Calculated properties

| compound | symmetry | theory | result | expt. |
|---|---|---|---|---|
| Zn₂SeTe | R3m | DFT (r2SCAN) | C13 31.95 GPa; C33 106.5 GPa; C44 23.65 GPa; ν_H 0.292; v_L (polycrystal) 4.107 km/s; shear sound speed (polycrystalline) 2.227 km/s | - |
| Li2TaNbO6 | R-3 | DFT (PBEsol) | C13 104.9 GPa; C33 285.4 GPa; C44 111.3 GPa; ν_H 0.227; v_L (polycrystal) 6.833 km/s; shear sound speed (polycrystalline) 4.062 km/s | - |
| KScSTe | R3m | DFT (PBE) | C13 20.54 GPa; C33 69.89 GPa; C44 22.98 GPa | - |
| bct tin | I4/mmm | DFT-LDA | C13 56.41 GPa; C33 53.46 GPa; C44 23.51 GPa; ν_H 0.430; v_L (polycrystal) 2.933 km/s; shear sound speed (polycrystalline) 1.026 km/s | Sn (I41/amd): longitudinal speed of sound 3.32 km/s (293 K, isotropic solid), transverse speed of sound 1.67 km/s (298 K); Sn (tetragonal, I41/amd): Poisson's ratio 0.33 (298 K) |
| MgZnSn₂O₆ | R3 | DFT (PBEsol) | C13 91.33 GPa; C33 219.9 GPa; C44 50.72 GPa; ν_H 0.320; v_L (polycrystal) 6.276 km/s; shear sound speed (polycrystalline) 3.232 km/s | - |
| Mg₃SeTe₂ | I4̄m2 | DFT (PBEsol) | C13 34.85 GPa; C33 46.66 GPa; C44 17.62 GPa; ν_H 0.357; v_L (polycrystal) 3.930 km/s; shear sound speed (polycrystalline) 1.851 km/s | - |
| SnSi₅C₆ | P3m1 | GFN1-xTB (tight binding) | C13 82.82 GPa; C33 425.6 GPa; C44 96.19 GPa | - |
| Pb3CdSSe3 | R3m | DFT (PBE) | C13 38.32 GPa; C33 76.41 GPa; C44 25.98 GPa; ν_H 0.315; v_L (polycrystal) 3.292 km/s; shear sound speed (polycrystalline) 1.710 km/s | - |
| Zn5Se2Te3 | I-4m2 | DFT (PBE) | C13 37.25 GPa; C33 67.61 GPa; C44 30.86 GPa; ν_H 0.287; v_L (polycrystal) 3.870 km/s; shear sound speed (polycrystalline) 2.117 km/s | - |
| HfZrGe₂O₈ | I4̄m2 | DFT (PBEsol) | C13 142.7 GPa; C33 449.3 GPa; C44 88.97 GPa; ν_H 0.317; v_L (polycrystal) 7.127 km/s; shear sound speed (polycrystalline) 3.692 km/s | - |
| PZT 50/50 | P4/mmm | DFT (PBEsol) | C13 106.2 GPa; C33 316.5 GPa; C44 78.00 GPa; ν_H 0.286; v_L (polycrystal) 6.021 km/s; shear sound speed (polycrystalline) 3.296 km/s | - |
| SnS | P-6m2 | DFT (PBEsol) | C13 47.78 GPa; C33 154.9 GPa; C44 21.49 GPa; ν_H 0.367; v_L (polycrystal) 3.642 km/s; shear sound speed (polycrystalline) 1.668 km/s | SnS (Pnma): Poisson's ratio 0.37 (ultrasonic pulse echo), longitudinal speed of sound 3715 m/s (ultrasonic pulse echo), transverse speed of sound 1701 m/s (ultrasonic pulse echo) |